Calculated properties

Compound & Case & Method & Remark & Result \\
\hline
CH₃C* → CH₂C* + H* on Al/Cu-terminated θ-CuAl₂(101) & - & rev-vdW-DF2 & - & C-H distance in the transition state (breaking bond) 1.53 Å; magnitude of the transition state's imaginary frequency (rigid slab) 1040 cm-1; net Bader charge on the adsorbate in the transition state -1.75 e; zero-point correction to the forward barrier -0.15 eV \\
reaction cyclo[C(CH)CCHCHCH]* → cyclo[C(CH)CCCHCH]* + H* on Al-terminated Ni₂Al₃(101̄1) & - & rev-vdW-DF2 & - & C-H distance in the transition state (breaking bond) 1.73 Å; magnitude of the transition state's imaginary frequency (rigid slab) 933 cm-1; net Bader charge on the adsorbate in the transition state -3.49 e; zero-point correction to the forward barrier -0.19 eV \\
H transfer from adsorbed CH₃CHCH₂N(CH₃)CH₃ to the Ni/Si-terminated NiSi(010) surface (unit cell with b < a < c) to give CH₃N(CH₃)CH₂CHCH₂* and H* & - & rev-vdW-DF2 & - & C-H distance in the transition state (breaking bond) 1.73 Å; magnitude of the transition state's imaginary frequency (rigid slab) 669 cm-1; net Bader charge on the adsorbate in the transition state -0.86 e; zero-point correction to the forward barrier -0.18 eV \\
bond-breaking step Ir(CH₂CHCH₂)₃* → Ir(CH₂CHCH₂)₂(CH₂CCH₂)* + hydrogen adatom on iridium (111) with a preadsorbed CH₃C density of 5.0 nm⁻² & in-plane cell area 1.61 nm² & rev-vdW-DF2 & the barrier may be too low, as DFT didn't follow the whole path & C-H distance in the transition state (breaking bond) 1.71 Å; magnitude of the transition state's imaginary frequency (rigid slab) 360 cm-1; net Bader charge on the adsorbate in the transition state -0.03 e; zero-point correction to the forward barrier -0.14 eV \\
reaction Rh(MeCp)(chd)* → Rh(cyclo[CH2CHCHCHCHCH])(MeCp)* + H* on Rh(211) precovered with 11.2 H per nm² & 1.78 nm² cell, chd: 1,3-cyclohexadiene & rev-vdW-DF2 & the barrier may be too low, as DFT didn't follow the whole path; DFT didn't follow the whole path & C-H distance in the transition state (breaking bond) 1.83 Å; magnitude of the transition state's imaginary frequency (rigid slab) 301 cm-1; net Bader charge on the adsorbate in the transition state -0.06 e \\
the reaction Ni(CH2CHCH2)(Cp)* → Ni(cyclo[CCHCHCHCH])(CH2CHCH2)* + H* on Ni-terminated δ-Ni2Si(100) (axes b < a < c) precovered with 2.9 N(CH3)2 per nm² & 1.05 nm² cell & rev-vdW-DF2 & the layer rearranges into a higher form than its reference, and a lower one may exist & C-H distance in the transition state (breaking bond) 1.99 Å; magnitude of the transition state's imaginary frequency (rigid slab) 364 cm-1; net Bader charge on the adsorbate in the transition state -0.73 e; zero-point correction to the forward barrier -0.20 eV \\
CH₃C(CH₂)NH(ads) → CH₂C(CH₂)NH(ads) + H(ads) on HfN(100) with mixed Hf/N termination & - & rev-vdW-DF2 & - & C-H distance in the transition state (breaking bond) 1.72 Å; magnitude of the transition state's imaginary frequency (rigid slab) 970 cm-1; net Bader charge on the adsorbate in the transition state -1.29 e; zero-point correction to the forward barrier -0.21 eV \\
reaction Cu(dmap)* → Cu(CH3N(CH3)CH2C(CH3)O)* + H* on Al/Cu-terminated η2-CuAl(001) (axes b < c < a) & dmap: 1-dimethylamino-2-propoxide & rev-vdW-DF2 & the barrier may be too low, as DFT didn't follow the whole path & C-H distance in the transition state (breaking bond) 2.01 Å; magnitude of the transition state's imaginary frequency (rigid slab) 269 cm-1; net Bader charge on the adsorbate in the transition state -1.09 e; zero-point correction to the forward barrier -0.21 eV \\
C₆H₆* → c-[CCHCHCHCHCH]* + H* step on the Pt(111) slab & - & rev-vdW-DF2 & - & C-H distance in the transition state (breaking bond) 1.73 Å; magnitude of the transition state's imaginary frequency (rigid slab) 780 cm-1; net Bader charge on the adsorbate in the transition state 0.17 e; zero-point correction to the forward barrier -0.18 eV \\
Ru(acac)3* → Ru(CH₃C(O)CHC(CH₂)O)(acac)2* + H* step on ruthenium (101̄5) bearing 5.9 adsorbed Si atoms per nm² & 1.69 nm² cell, acac: acetylacetonate & rev-vdW-DF2 & - & C-H distance in the transition state (breaking bond) 1.39 Å; magnitude of the transition state's imaginary frequency (rigid slab) 764 cm-1; net Bader charge on the adsorbate in the transition state -0.81 e; zero-point correction to the forward barrier -0.15 eV \\
reaction Ni(Me-amd)2* → Ni(CH3NC(CH3)NCH2)(Me-amd)* + H* on Al/Ni-terminated NiAl(110) precovered with 2.4 Me-amd per nm² & 1.64 nm² cell, Me-amd: N,N'-dimethylacetamidinate & rev-vdW-DF2 & - & C-H distance in the transition state (breaking bond) 1.61 Å; magnitude of the transition state's imaginary frequency (rigid slab) 858 cm-1; net Bader charge on the adsorbate in the transition state -2.40 e; zero-point correction to the forward barrier -0.17 eV \\
hydrogen loss from adsorbed HCHO (HCHO* → HCO* + H*) on the Si/Ti-terminated C54-TiSi₂(131) slab with bulk axes a < b < c & - & rev-vdW-DF2 & - & C-H distance in the transition state (breaking bond) 1.71 Å; magnitude of the transition state's imaginary frequency (rigid slab) 914 cm-1; net Bader charge on the adsorbate in the transition state -1.57 e; zero-point correction to the forward barrier -0.16 eV \\
the reaction MoO2(acac)2* → MoO2(CH3C(O)CHC(CH2)O)(acac)* + H* on Mo(321) precovered with 5.4 Al per nm² & 1.67 nm² cell, acac: acetylacetonate & rev-vdW-DF2 & - & C-H distance in the transition state (breaking bond) 1.49 Å; magnitude of the transition state's imaginary frequency (rigid slab) 931 cm-1; net Bader charge on the adsorbate in the transition state -4.33 e; zero-point correction to the forward barrier -0.11 eV \\
bond scission in CH₃CH₂CH₂CH₂* yielding CH₃CH₂CH₂CH* + H* on Si-terminated TiSi(210) (axes chosen so that b < c < a) & - & rev-vdW-DF2 & the barrier may be too low, as DFT didn't follow the whole path & C-H distance in the transition state (breaking bond) 1.61 Å; magnitude of the transition state's imaginary frequency (rigid slab) 614 cm-1; net Bader charge on the adsorbate in the transition state -1.28 e; zero-point correction to the forward barrier -0.14 eV \\